When the gas-phase reaction ZnHBr → ZnH + Br is calculated with a collision-limit estimate on PBE0-D3(BJ) (remark: not checked against measurements), the log10 of an upper bound on the high-pressure rate constant in s⁻¹ (200 °C) is -27.1, the log10 of an upper bound on the high-pressure rate constant in s⁻¹ (300 °C) is -19.6 and the log10 of an upper bound on the high-pressure rate constant in s⁻¹ (400 °C) is -14.3.

We ran scalar-relativistic r2SCAN on a single gas-phase pair of neutral Ge and Hg atoms (lowest electronic state found, spin-unrestricted) and found that its net number of unpaired spins (0.9 Å apart) is 0.00, its net number of unpaired spins (1 Å apart) is 2, its net number of unpaired spins (1.1 Å apart) is 2, its net number of unpaired spins (1.2 Å apart) is 2, its net number of unpaired spins (1.3 Å apart) is 2 and its net number of unpaired spins (1.4 Å apart) is 2.

When hexagonal Cu3P (r2SCAN structure) is calculated with PBEsol + Boltzmann transport with a constant mean free path (remark: the same calculation in r2SCAN missed its lab check), the apparent carrier density from the size of the mean Hall coefficient at 295 K is 0.139 ×10²² cm⁻³ and the Hall mobility at 295 K per nm of mean free path is 7.79 cm²/(V s).

We ran r²SCAN on an In atom (bonded to 5 O; 3.97 Å from the defect) at interstitial H (charge -1; as H on metal; nearest metals In at 1.9 Å, In at 1.9 Å, Ga at 3.2 Å, Ga at 3.2 Å and Zn at 3.3 Å) in low-density a-InGaZnO4 (ρ = 4.75 g/cm³) (remark: not checked against measurements; a learned potential made the glass; usually not the lowest form at this charge; includes a lasting rearrangement of the glass; without the cell's charged background, about 0.2 eV higher per unit of positive charge; with the core hole its sign may differ) and found that its initial-state In 1s binding-energy shift (relative to its element's mean in the defect-free film) is 0.39 eV and its initial-state In 1s binding-energy shift (relative to the same atom without the defect) is 0.04 eV.

When a free-standing (010) film of 6 cation layers cut from monoclinic (P21/c) Hf0.5Zr0.5O2 (Hf and Zr in alternate planes, bare) is calculated with r2SCAN+rVV10 (remark: not checked against measurements), the mean bond length in cation layer 1 (counted from the surface, mean of both faces) is 2.084 Å, the mean bond length in cation layer 2 (counted from the surface, mean of both faces) is 2.136 Å and the mean bond length in cation layer 3 (counted from the surface, mean of both faces) is 2.127 Å.

We ran ωB97M-V with measured sublimation enthalpies on the reaction Ru(acac)2(CO)2(g) + 6 H2O(g) → Ru(s) + 12 CO(g) + 13 H2(g) (acac: acetylacetonate) (remark: this method missed its lab check) and found that its reaction enthalpy at 298 K is 12.82 eV.

When tetrakis(dimethylamido)hafnium adsorbed on a full inhibitor layer of trimethoxy(propyl)silane (bound by Si(nPr)(OMe)3 → SiC5H13O2* + CH2O* + ½ H2; 2.0 per nm²), less one molecule per cell, on pristine W(110) (1.48 nm² cell) is calculated with transition-state theory on r2SCAN+rVV10 (remark: not checked against measurements; the reference layer relaxed to a lower form; with estimated vibrations), the Arrhenius activation energy of molecular desorption (250 °C) is 2.05 eV, the log10 of the prefactor of molecular desorption in s⁻¹ (250 °C) is 23.7, the log10 of the rate constant of molecular desorption in s⁻¹ (150 °C) is -0.7, the log10 of the rate constant of molecular desorption in s⁻¹ (250 °C) is 3.9 and the log10 of the rate constant of molecular desorption in s⁻¹ (350 °C) is 7.1.

When Ga incorporated on the P sublattice in InP (net spin 3 μB at charge +1 and 2 μB at charge 0) is calculated with HSE (remark: the same atoms are lower as another defect; the spin is unsure; such barriers missed their lab check, and real ones can be far lower), the Marcus capture barrier (electron capture at charge +1) is 0.29 eV, the classical capture barrier from the configuration-coordinate curves (hole capture at charge 0) is 0.05 eV and the Marcus capture barrier (hole capture at charge 0) is 0.03 eV.

When an isolated slab with 8 metal-atom layers built from bulk P42/nmc ZrO2 in the (100) orientation (indexed on a 3.6 × 3.6 × 5.2 Å cell, with 3 × (O replaced by NH) on each face per 37 Å² cell) is calculated with HSE06 on r2SCAN+rVV10 geometries (remark: this method missed its lab check; it may have no barrier to the lower form; sensitive to the arrangement of H; only metastable; the k-mesh can miss a band edge), the ionisation energy (from the bulk band edge, face with the higher vacuum level) is 6.30 eV and the ionisation energy (from the bulk band edge, face with the lower vacuum level) is 6.22 eV.

When the rutile modification of TiO2 ((101) film at +2% biaxial strain, space group P1, the ideal rutile cell's axes) is calculated with DFT-LDA (remark: the same calculation in PBEsol on the r2SCAN+rVV10 structure missed its lab check; its symmetry isn't settled), the optical permittivity along a is 7.13, the optical permittivity along b is 7.20 and the optical permittivity along c is 8.88.

When single Ru atom on freestanding monolayer 1H-MoSe2 with an O_Se substitutional defect in the upper face is calculated with HSE06+rVV10 on r2SCAN+rVV10 geometries (remark: not checked against measurements; a trap on the path costs more to leave; from below, a trap on the path costs more to leave; assumes that the spin changes freely), the barrier to pass through the sheet from where it lands (from above) is 1.20 eV and the barrier to pass through the sheet from where it lands (from below) is 1.32 eV.

We ran ωB97M-V//ωB97X-D3(BJ) on gaseous MoOCl(OMe)⁻ (anion of: chloro(methoxo)oxomolybdenum) and found that its ground-state spin multiplicity is 2.

When Li2Sr3 (P42/mnm) (r2SCAN structure) is calculated with HSE (remark: the structure isn't fully relaxed), the mean Fermi velocity is 4.62 ×10⁵ m/s.

When a N interstitial in Si (net spin 0 μB at charge +1 and 1 μB at charge 0) is calculated with DD-r2SCAN, the transition level above valence band (+1/0) is 0.42 eV and the transition level below conduction band (+1/0) is 0.73 eV. Measurements on Si (Fd-3m) find a defect level below the conduction band of 0.142 eV (for N, donor, implanted at 625 C, possibly interstitial N).

We ran PBE0-D3(BJ)//ωB97X-D3(BJ) on electron-impact dissociative attachment of SiH2(NH2) gas forming SiH(NH2) and H⁻ (remark: not checked against measurements) and found that its thermochemical threshold energy at 0 K is 1.67 eV.

We ran DFT-LDA on polar o-HfO2 with 3.12% of the cations replaced by Sr and 1.56% of the O sites left vacant as compensation ((111) film at -3% biaxial strain, one quasi-random Hf31SrO63 cell) (remark: not checked against measurements) and found that its lattice constant a is 5.128 Å, its lattice constant b is 4.930 Å and its lattice constant c is 4.969 Å.

We ran r2SCAN with half a core hole on an O atom (neighbours Zn at 1.87 Å (which has 4 O), Zn at 1.94 Å (5 O), Zn at 2.03 Å (6 O), Ga at 2.04 Å (5 O)) in amorphous indium gallium zinc oxide with an atomic ratio of In:Ga:Zn = 1:1:4 (defect-free, quenched sample 3, 1 eV broadening, energy scale calibrated to ZnO's measured peak) (remark: such values missed their lab check; a learned potential made the glass) and found that its onset of the O K-edge absorption (where the cross-section reaches 0.25 Mb) is 532.15 eV, its centroid of the O K-edge absorption (over 528 to 548 eV) is 539.22 eV, its peak energy of the O K-edge absorption (1st of 4 peaks) is 534.6 eV, its peak energy of the O K-edge absorption (2nd of 4 peaks) is 537.7 eV, its peak energy of the O K-edge absorption (3rd of 4 peaks) is 540.7 eV and its peak energy of the O K-edge absorption (4th of 4 peaks) is 543.4 eV.

We ran PBEsol on r2SCAN+rVV10 geometries on perovskite-phase BaTiO3 ((001) film at -3% biaxial strain, space group P4mm, pseudocubic axes a ≤ b) (remark: this method missed its lab check) and found that its optical permittivity along a is 6.23, its optical permittivity along b is 6.23 and its optical permittivity along c is 5.24.

When gaseous NbF2 is calculated with PBE0-D3(BJ), the energy of the broken-symmetry doublet relative to the quartet is 60.3 kJ/mol.

We ran a mean-field microkinetic model on r2SCAN+rVV10//rev-vdW-DF2 (worse than guessing on published processes) on three-step thermal ALD of IrAl from successive exposures of Al/Ir-terminated IrAl(110) to [Ir(acac)(CO)2], Al(CH3)2Cl and H2 (doses: 10 Pa for 2 s then 100 Pa for 10 s then 100 Pa for 10 s, with 5 s purges, acac: acetylacetonate) (remark: this model missed its lab check; growth from the precursor alone may be false; the model has no sink for the precursor's carbon, so any that stays limits growth; some by-products' volatility is assumed; no growth of IrAl; that may be false, as this functional puts deposition too far uphill; not yet steady) and found that its net Al growth per cycle (400 °C) is 0.19 atoms/nm² and its net Ir growth per cycle (400 °C) is 0.046 atoms/nm².

When benzotriazole adsorbed on amorphous HfO2 with 6.7 OH per nm² (coverage 0.84 per nm², intact) is calculated with r2SCAN+rVV10 (remark: one small patch, and a learned potential made the glass), the net Bader charge on the adsorbate is 0.01 e and the vacuum level shift on adsorption is -0.65 eV.

When the ligand transfer F* + BCl3 → Cl* + BFCl2, which hands Cl to a top Zr atom (originally bonded to 6 F; already with 2 Cl in place of as many F) on ZrF4 (β polymorph), (100) surface (1.54 nm² cell) is calculated with transition-state theory on r2SCAN+rVV10 (remark: this method missed its lab check on barriers), the log10 of the rate of crossing the barrier in s⁻¹ (from the gas at 1 Torr, per free site, 150 °C) is -4.1, the log10 of the rate of crossing the barrier in s⁻¹ (from the gas at 1 Torr, per free site, 250 °C) is -3.1, the log10 of the rate of crossing the barrier in s⁻¹ (from the gas at 1 Torr, per free site, 350 °C) is -2.4, the log10 of the rate constant of crossing the barrier in s⁻¹ (from the adsorbed state, 150 °C) is 1.1, the log10 of the rate constant of crossing the barrier in s⁻¹ (from the adsorbed state, 250 °C) is 3.2 and the log10 of the rate constant of crossing the barrier in s⁻¹ (from the adsorbed state, 350 °C) is 4.6.

When a single gas-phase pair of neutral Cd and I atoms (lowest electronic state found, relative to the separate atoms) is calculated with scalar-relativistic r2SCAN (remark: not checked against measurements), the interaction energy (0.8 Å apart) is 721.8 eV, the interaction energy (0.9 Å apart) is 461.7 eV, the interaction energy (1 Å apart) is 293.0 eV, the interaction energy (1.1 Å apart) is 186.5 eV, the interaction energy (1.2 Å apart) is 120.0 eV and the interaction energy (1.3 Å apart) is 78.11 eV.

When H2O adsorbed on a full inhibitor layer of methanesulfonic acid (bound by MeSO3H → CH3SO3* + ½ H2; 5.4 per nm²) on pristine Cu(111) (1.48 nm² cell, gas at 10 Pa) is calculated with transition-state theory on optB88-vdW//r2SCAN+rVV10 (remark: r2SCAN+rVV10 missed its lab check on layers' densities and losses; includes a rearrangement of the surface), the log10 of the equilibrium fractional coverage by the intact molecule, ignoring reactions (250 °C) is -9.7.